Computed values

Compound; Theory; Remark; Result
interface of Ga0.0625Al0.9375As with Ge0.9375Si0.0625, pseudomorphic on Ge0.9375Si0.0625(110); HSE06 + SOC; this method failed a lab check: barrier for electrons; band offset CBM(Si₀.₀₆₂₅Ge₀.₉₃₇₅) − CBM(Al₀.₉₃₇₅Ga₀.₀₆₂₅As) -0.013 eV
interface of GaP₀.₁₈₇₅As₀.₈₁₂₅ with AlP₀.₂₅As₀.₇₅, pseudomorphic on GaAs(001); HSE06 + SOC; -; "band offset CBM(AlAs₀.₇₅P₀.₂₅) − CBM(GaAs₀.₈₁₂₅P₀.₁₈₇₅) -0.125 eV; band offset VBM(GaAs₀.₈₁₂₅P₀.₁₈₇₅) − VBM(AlAs₀.₇₅P₀.₂₅) 0.606 eV; calculated bandgap of GaP0.1875As0.8125 1.459 eV; calculated bandgap of AlP0.25As0.75 1.941 eV"
GaSb/Al0.1875Ga0.8125Sb on InAs(001); HSE06 + SOC; -; "band offset CBM(Al₀.₁₈₇₅Ga₀.₈₁₂₅Sb) − CBM(GaSb) 0.120 eV; band offset VBM(GaSb) − VBM(Al₀.₁₈₇₅Ga₀.₈₁₂₅Sb) 0.080 eV; calculated bandgap of GaSb 0.610 eV; calculated bandgap of Al₀.₁₈₇₅Ga₀.₈₁₂₅Sb 0.810 eV"
interface of PbSn0.5Hf0.5O3 with BaSn0.75Hf0.25O3, pseudomorphic on PbSn0.5Hf0.5O3(001); a dielectric-dependent hybrid + SOC; this method failed a lab check: barrier for electrons; band offset CBM(BaHf₀.₂₅Sn₀.₇₅O₃) − CBM(PbHf₀.₅Sn₀.₅O₃) 0.101 eV
interface of β-Ga₂O₃ with β-In₀.₅Al₀.₅GaO₃, pseudomorphic on β-Ga₂O₃(010); a dielectric-dependent hybrid + SOC; -; "band offset CBM(β-In0.5Al0.5GaO3) − CBM(β-Ga2O3) -0.108 eV; calculated bandgap of β-Ga₂O₃ 5.041 eV; calculated bandgap of β-In0.5Al0.5GaO3 4.691 eV"
In0.25Ga0.75Sb/AlSb on In0.25Ga0.75Sb(001); HSE06 + SOC; -; "band offset CBM(AlSb) − CBM(In₀.₂₅Ga₀.₇₅Sb) 0.677 eV; band offset VBM(In₀.₂₅Ga₀.₇₅Sb) − VBM(AlSb) 0.458 eV; calculated bandgap of In₀.₂₅Ga₀.₇₅Sb 0.320 eV; calculated bandgap of AlSb 1.455 eV"
interface of Ga₀.₁₈₇₅In₀.₈₁₂₅P with Al₀.₄₃₇₅Ga₀.₅₆₂₅As₀.₄₃₇₅P₀.₅₆₂₅, pseudomorphic on GaAs(001); HSE06 + SOC; -; "band offset CBM(Al₀.₄₃₇₅Ga₀.₅₆₂₅As₀.₄₃₇₅P₀.₅₆₂₅) − CBM(In₀.₈₁₂₅Ga₀.₁₈₇₅P) 0.216 eV; band offset VBM(In₀.₈₁₂₅Ga₀.₁₈₇₅P) − VBM(Al₀.₄₃₇₅Ga₀.₅₆₂₅As₀.₄₃₇₅P₀.₅₆₂₅) 0.060 eV; calculated bandgap of Ga0.1875In0.8125P 1.564 eV; calculated bandgap of Al₀.₄₃₇₅Ga₀.₅₆₂₅As₀.₄₃₇₅P₀.₅₆₂₅ 1.841 eV"
BaHf0.25Sn0.75O3/LaLuO3 on LaLuO3(001); a dielectric-dependent hybrid + SOC; this method failed a lab check: barrier for electrons; band offset CBM(LaLuO₃) − CBM(BaHf₀.₂₅Sn₀.₇₅O₃) 3.052 eV